DFT results

Q: What does PET-OMAD-S (machine-learned potential) give for Pb4CdS5 [I4/mmm, no. 139] (-1% uniaxial strain along [100])?
A: The volume is 24.7 Å³ per atom.

Task: estimate the mBJ result for Al7P4Sb3 [R3].
Answer: computed smallest direct gap 2.212 eV

Q: What does PBEsol give for ZnSrO2 [R-3m, no. 166] (+2% biaxial strain in the (10-10) plane)?
A: The electron effective mass is 0.49 electron masses.

Q: What does SCAN+rVV10 give for Zr2MnS4 [Fd-3m] (no spin) (remark: doubtful: it includes the strain energy of another functional's geometry)?
A: The energy relative to the ferromagnetic start is 2444 meV per Mn atom.